First-principles data

Q: What does HSE06 on r2SCAN geometries give for an In atom (neighbours O at 2.09, 2.15, 2.21 and 2.32 Å; nearest metal Ga at 3.00 Å; 2.01 Å from the defect) with the most spin in its sphere at an O vacancy (charge +1; the missing O was bonded to 2 In and 1 Ga; nearest metals In at 2.0 Å, In at 2.2 Å, Ga at 2.8 Å, Zn at 3.8 Å and Zn at 4.0 Å) in InGaZnO4 in a low-density amorphous state at 5.53 g/cm³ (remark: not checked against measurements; a learned potential made the glass; this method's Ga and In couplings were 30 to 70% too small in two measured radicals; the isotropic part lacks core polarization; this form is never the stable one in HSE06)?
A: The isotropic hyperfine constant A_iso of ¹¹⁵In is 3814 MHz, the ¹¹⁵In hyperfine coupling tensor principal component (smallest in magnitude) is 3726 MHz, the principal hyperfine parameter Aii of ¹¹⁵In (second largest in magnitude) is 3731 MHz and the ¹¹⁵In HFCC (largest-magnitude principal component) is 3986 MHz.

Task: estimate the LAK on r2SCAN geometries result for an In atom (neighbours O at 2.14, 2.16, 2.18, 2.19, 2.27 and 2.28 Å; nearest metal Zn at 3.24 Å; 4.91 Å from the defect) at an O vacancy (charge +1; the missing O was bonded to 3 In; nearest metals In at 2.1 Å, In at 2.3 Å, In at 3.0 Å, Zn at 3.4 Å and Zn at 3.4 Å) in amorphous In-Ga-Zn oxide (In:Ga:Zn = 3:1:2) (remark: not checked against measurements; a learned potential made the glass; it may ionize in a larger cell; the isotropic part lacks core polarization; this form is never the stable one in HSE06).
Answer: isotropic hyperfine constant A_iso of ¹¹⁵In 85.0 MHz, ¹¹⁵In hyperfine coupling tensor principal component (smallest in magnitude) 83.0 MHz, principal hyperfine parameter Aii of ¹¹⁵In (second largest in magnitude) 83.0 MHz and ¹¹⁵In HFCC (largest-magnitude principal component) 88.0 MHz

Task: estimate the HSE06 on r2SCAN geometries result for an In atom (neighbours O at 2.01, 2.07, 2.09 and 2.10 Å; nearest metal Ga at 3.23 Å; 4.42 Å from the defect) at an O vacancy (charge +1; the missing O was bonded to 3 In and 1 Ga; nearest metals Ga at 1.7 Å, In at 1.9 Å, In at 2.4 Å, In at 3.2 Å and Ga at 3.4 Å) in amorphous oxide of In and Ga in the atomic ratio 3:1 (remark: not checked against measurements; a learned potential made the glass; it may ionize in a larger cell; this method's Ga and In couplings were 30 to 70% too small in two measured radicals; the isotropic part lacks core polarization; this form is never the stable one in HSE06).
Answer: isotropic hyperfine constant A_iso of ¹¹⁵In 180 MHz, ¹¹⁵In hyperfine coupling tensor principal component (smallest in magnitude) 174 MHz, principal hyperfine parameter Aii of ¹¹⁵In (second largest in magnitude) 175 MHz and ¹¹⁵In HFCC (largest-magnitude principal component) 190 MHz

Q: What does r2SCAN give for an In atom (neighbours O at 2.10, 2.12, 2.13, 2.16, 2.23 and 2.42 Å; nearest metal In at 3.08 Å; 6.12 Å from the defect) at an O vacancy (charge +1; the missing O was bonded to 1 In and 2 Ga; nearest metals Ga at 1.7 Å, In at 1.9 Å, Ga at 2.3 Å, In at 2.7 Å and Ga at 3.5 Å) in amorphous In-Ga oxide (In:Ga = 1:2) (remark: not checked against measurements; a learned potential made the glass; this method's Ga and In couplings were 30 to 70% too small in two measured radicals; the isotropic part lacks core polarization; this form is never the stable one in HSE06)?
A: The isotropic hyperfine constant A_iso of ¹¹⁵In is 87.5 MHz, the ¹¹⁵In hyperfine coupling tensor principal component (smallest in magnitude) is 86.1 MHz, the principal hyperfine parameter Aii of ¹¹⁵In (second largest in magnitude) is 86.1 MHz and the ¹¹⁵In HFCC (largest-magnitude principal component) is 90.2 MHz.

Task: estimate the LAK on r2SCAN geometries result for an In atom (neighbours O at 2.07, 2.19, 2.26 and 2.61 Å; nearest metal Zn at 2.89 Å; 2.74 Å from the defect) with the most spin in its sphere at an O vacancy holding one H (charge 0; as H on metal; the missing O was bonded to 1 In, 1 Ga and 1 Zn; nearest metals Ga at 1.8 Å, Zn at 1.9 Å, In at 2.7 Å, Zn at 3.0 Å and Zn at 3.3 Å) in amorphous mixed oxide of indium, gallium and zinc in the atomic proportions 2:1:2 (remark: not checked against measurements; a learned potential made the glass; it may ionize in a larger cell; the isotropic part lacks core polarization; this form is never the stable one in HSE06).
Answer: isotropic hyperfine constant A_iso of ¹¹⁵In 6950 MHz, ¹¹⁵In hyperfine coupling tensor principal component (smallest in magnitude) 6859 MHz, principal hyperfine parameter Aii of ¹¹⁵In (second largest in magnitude) 6864 MHz and ¹¹⁵In HFCC (largest-magnitude principal component) 7127 MHz

Q: What does HSE06 on r2SCAN geometries give for an In atom (neighbours O at 2.07, 2.07, 2.09 and 2.14 Å; nearest metal Zn at 3.12 Å; 2.29 Å from the defect) at an O vacancy (charge +1; the missing O was bonded to 2 In and 1 Zn; nearest metals Zn at 1.7 Å, In at 1.8 Å, In at 2.3 Å, In at 3.3 Å and Zn at 3.6 Å) in amorphous oxide of In and Zn in the atomic ratio 1:2 (remark: not checked against measurements; a learned potential made the glass; this method's Ga and In couplings were 30 to 70% too small in two measured radicals; the isotropic part lacks core polarization; this form is never the stable one in HSE06)?
A: The isotropic hyperfine constant A_iso of ¹¹⁵In is 58.0 MHz, the ¹¹⁵In hyperfine coupling tensor principal component (smallest in magnitude) is 53.0 MHz, the principal hyperfine parameter Aii of ¹¹⁵In (second largest in magnitude) is 53.9 MHz and the ¹¹⁵In HFCC (largest-magnitude principal component) is 67.1 MHz.

Task: estimate the HSE06 on r2SCAN geometries result for an In atom (neighbours O at 2.01, 2.07, 2.12, 2.25 and 2.29 Å; nearest metal Zn at 3.10 Å; 1.98 Å from the defect) at an O vacancy (charge +1; the missing O was bonded to 3 In and 1 Ga; nearest metals In at 1.9 Å, In at 2.0 Å, Ga at 2.4 Å, In at 2.8 Å and Zn at 3.3 Å) in amorphous In-Ga-Zn oxide (In:Ga:Zn = 2:1:1) (remark: not checked against measurements; a learned potential made the glass; it may ionize in a larger cell; this method's Ga and In couplings were 30 to 70% too small in two measured radicals; the isotropic part lacks core polarization; this form is never the stable one in HSE06).
Answer: isotropic hyperfine constant A_iso of ¹¹⁵In 285 MHz, ¹¹⁵In hyperfine coupling tensor principal component (smallest in magnitude) 264 MHz, principal hyperfine parameter Aii of ¹¹⁵In (second largest in magnitude) 267 MHz and ¹¹⁵In HFCC (largest-magnitude principal component) 324 MHz

Task: estimate the HSE06 on r2SCAN geometries result for an In atom (neighbours O at 2.16, 2.18, 2.20, 2.24, 2.30 and 2.32 Å; nearest metal Ga at 3.12 Å; 2.5 Å from the defect) at an O vacancy (charge +1; the missing O was bonded to 3 In; nearest metals In at 2.0 Å, In at 2.1 Å, In at 2.5 Å, Zn at 3.4 Å and Ga at 3.5 Å) in amorphous mixed oxide of indium, gallium and zinc in the atomic proportions 2:3:1 (remark: not checked against measurements; a learned potential made the glass; this method's Ga and In couplings were 30 to 70% too small in two measured radicals; the isotropic part lacks core polarization; this form is never the stable one in HSE06).
Answer: isotropic hyperfine constant A_iso of ¹¹⁵In 92.0 MHz, ¹¹⁵In hyperfine coupling tensor principal component (smallest in magnitude) 89.0 MHz, principal hyperfine parameter Aii of ¹¹⁵In (second largest in magnitude) 89.0 MHz and ¹¹⁵In HFCC (largest-magnitude principal component) 99.0 MHz

Task: estimate the HSE06 on r2SCAN geometries result for an In atom (neighbours O at 2.07, 2.12, 2.13, 2.13 and 2.32 Å; nearest metal Zn at 3.10 Å; 4.06 Å from the defect) at an O vacancy (charge +1; the missing O was bonded to 2 In and 1 Ga; nearest metals In at 1.9 Å, In at 2.0 Å, Ga at 2.8 Å, In at 3.2 Å and In at 4.0 Å) in amorphous mixed oxide of indium, gallium and zinc in the atomic proportions 4:1:1 (remark: not checked against measurements; a learned potential made the glass; it may ionize in a larger cell; this method's Ga and In couplings were 30 to 70% too small in two measured radicals; the isotropic part lacks core polarization; this form is never the stable one in HSE06).
Answer: isotropic hyperfine constant A_iso of ¹¹⁵In 109 MHz, ¹¹⁵In hyperfine coupling tensor principal component (smallest in magnitude) 106 MHz, principal hyperfine parameter Aii of ¹¹⁵In (second largest in magnitude) 107 MHz and ¹¹⁵In HFCC (largest-magnitude principal component) 115 MHz

Q: What does r2SCAN give for an In atom (neighbours O at 2.07, 2.08, 2.15, 2.17 and 2.31 Å; nearest metal Zn at 2.92 Å; 3.84 Å from the defect) at an O vacancy (charge +1; the missing O was bonded to 2 In and 2 Zn; nearest metals In at 1.8 Å, In at 2.3 Å, Zn at 2.5 Å, Zn at 2.9 Å and Zn at 2.9 Å) in amorphous oxide of In and Zn in the atomic ratio 1:3 (remark: not checked against measurements; a learned potential made the glass; it may ionize in a larger cell; this method's Ga and In couplings were 30 to 70% too small in two measured radicals; the isotropic part lacks core polarization; this form is never the stable one in HSE06)?
A: The isotropic hyperfine constant A_iso of ¹¹⁵In is 109 MHz, the ¹¹⁵In hyperfine coupling tensor principal component (smallest in magnitude) is 108 MHz, the principal hyperfine parameter Aii of ¹¹⁵In (second largest in magnitude) is 108 MHz and the ¹¹⁵In HFCC (largest-magnitude principal component) is 110 MHz.

Q: What does r2SCAN give for an In atom (neighbours O at 2.09, 2.09, 2.16, 2.24, 2.24 and 2.29 Å; nearest metal Ga at 3.02 Å; 4.97 Å from the defect) at an O vacancy holding one H (charge 0; as H on metal; the missing O was bonded to 1 Ga and 2 Zn; nearest metals Ga at 1.7 Å, Zn at 1.8 Å, Zn at 2.2 Å, Zn at 2.6 Å and Ga at 3.2 Å) in amorphous mixed oxide of indium, gallium and zinc in the atomic proportions 1:3:6 (remark: not checked against measurements; a learned potential made the glass; this method's Ga and In couplings were 30 to 70% too small in two measured radicals; the isotropic part lacks core polarization; this form is never the stable one in HSE06)?
A: The isotropic hyperfine constant A_iso of ¹¹⁵In is 101 MHz, the ¹¹⁵In hyperfine coupling tensor principal component (smallest in magnitude) is 99.0 MHz, the principal hyperfine parameter Aii of ¹¹⁵In (second largest in magnitude) is 99.0 MHz and the ¹¹⁵In HFCC (largest-magnitude principal component) is 107 MHz.

Task: estimate the HSE06 on r2SCAN geometries result for an In atom (neighbours O at 2.03, 2.09, 2.13, 2.16 and 2.23 Å; H at 2.03 Å; nearest metal In at 3.17 Å; 2.03 Å from the defect) at interstitial H (charge 0; as H on metal; nearest metals In at 2.0 Å, In at 2.1 Å, Zn at 3.1 Å, In at 3.2 Å and In at 3.5 Å) in amorphous In-Zn oxide (In:Zn = 5:1) (remark: a learned potential made the glass; the structure isn't a minimum in HSE06; this method's Ga and In couplings were 30 to 70% too small in two measured radicals; the isotropic part lacks core polarization; this form is never the stable one in HSE06).
Answer: isotropic hyperfine constant A_iso of ¹¹⁵In -358 MHz, ¹¹⁵In hyperfine coupling tensor principal component (smallest in magnitude) -333 MHz, principal hyperfine parameter Aii of ¹¹⁵In (second largest in magnitude) -368 MHz and ¹¹⁵In HFCC (largest-magnitude principal component) -373 MHz